Calculated properties

SCAN0 run on AlAsSe3 in C2/m finished: calculated direct band gap = 2.265 eV
LDA run on RbIF6 in R-3m finished: calculated direct band gap = 4.030 eV
HISS run on CdSn2I6 (cadmium tin iodide) in C2/m, -1% uniaxial strain along [100] finished: calculated direct band gap = 2.742 eV
GLLB-SC run on MgHg2S3 (magnesium mercury sulfide) in Cmc2_1 finished: calculated direct band gap = 1.892 eV